First-principles data

SnGeS$_{2}$Se$_{2}$ in Pm, No. 6 | PBE+D3 (remark: doubtful: it includes the strain energy of another functional's geometry) | ΔH$_{f}$: -0.29 eV/atom
Zn5S4Te in I-4m2 | DFT-r2SCAN | ΔH$_{f}$: -0.86 eV/atom
Ta$_{2}$Nb$_{4}$C$_{3}$ in C2/m, No. 12 | DFT-r2SCAN | ΔH$_{f}$: -0.66 eV/atom
ZnRu$_{2}$Ge in P4/mmm, No. 123 | DFT-r2SCAN | ΔH$_{f}$: -0.12 eV/atom
ordered Ge$_{0.5}$Si$_{0.5}$O$_{2}$ in P2$_{1}$/c, No. 14 | DFT-PBEsol (remark: doubtful: it includes the strain energy of another functional's geometry) | ΔH$_{f}$: -2.16 eV/atom
Ga$_{4}$In$_{6}$P$_{6}$Sb$_{3}$As in Pm, No. 6 | rSCAN (remark: doubtful: it includes the strain energy of another functional's geometry) | ΔH$_{f}$: -0.29 eV/atom
ZnMgSSe in P3m1, No. 156 | MACE-MPA-0 (machine-learned potential) | ΔH$_{f}$: -1.00 eV/atom
MgAl$_{2}$O$_{4}$ spinel in Fd-3m, No. 227 | DFT-PBE | ΔH$_{f}$: -2.99 eV/atom [experimental value: formation enthalpy -549.5 kcal/mol (spinel, 298.15 K, activity-corrected Al-Mg melt equilibrium)]